Calculated properties

Q: What does DFT-PBEsol give for Ru2NiAl3 (space group Pmmm) (+1.5% uniaxial strain along [100])?
A: The calculated energy band gap is 0.00 eV.

Task: estimate the HSE06@PBE result for a free-standing 2D crystal of tin monoxide.
Answer: calculated smallest direct gap 4.162 eV

Q: What does DFT-PBE give for Mo2Ru3Ag3 (space group No. 38) (under +1.8% shear between [001] and [010])?
A: The calculated energy band gap is 0.00 eV.

Task: estimate the DFT-PBEsol result for AgBiSSe (space group No. 11).
Answer: volume 22.5 Å³/atom

Task: estimate the DFT-PBE result for a free-standing 2D crystal of BiInSb4Te9 (strained +1.6% along both in-plane axes).
Answer: calculated energy band gap 0.53 eV

Q: What does DFT-r2SCAN give for ThDy (space group Pm-3m) (remark: not the ground state)?
A: The N(E) within ~0.2 eV of EF is 3.882 states/eV per atom, the mean Fermi speed is 1.573 10⁵ m/s, the spin polarization near the Fermi level is -66.92 % and the largest atomic spin magnetic moment is 4.573 Bohr magnetons.

Task: estimate the PBE+D3(BJ) result for ordered InSe0.5S0.5 (space group No. 164).
Answer: orientationally averaged effective hole mass (harmonic average) 0.185 mₑ, isotropic shear modulus μ (Hill approximation) 15.12 GPa, isotropic Young's modulus in the Voigt–Reuss–Hill (VRH) scheme 38.53 GPa, C11 67.24 GPa and C12 22.40 GPa

Q: What does AM05 give for Si4C3Ge (space group Amm2) (+2.4% uniaxial strain along [010], other dimensions held)?
A: The calculated energy band gap is 0.00 eV.

Q: What does DFT-PBEsol give for Ta2NbV3N6 (space group No. 174) (+2% biaxial strain parallel to (0001)) (remark: doubtful: the average over energy may be far from the value at the Fermi level itself, and can even change the other way)?
A: The N(E) within ~0.4 eV of EF is 0.239 states/eV per atom.

Q: What does DFT-PBE give for ordered Sn0.25Si0.25Ge0.5 (space group No. 122) (-1.5% biaxial strain parallel to (001))?
A: The calculated energy band gap is 0.51 eV.

Q: What does DFT-r2SCAN give for ordered TiSe0.5S0.5 (space group No. 25) (+3.6% biaxial strain parallel to (010)) (remark: doubtful)?
A: The N(E) within ~0.2 eV of EF is 0.146 states/eV per atom.

Task: estimate the GLLB-SC result for ordered W0.25Mo0.75Se2 (space group No. 25) (+0.75% biaxial strain parallel to (010)).
Answer: orientationally averaged effective hole mass (harmonic average) 0.919 mₑ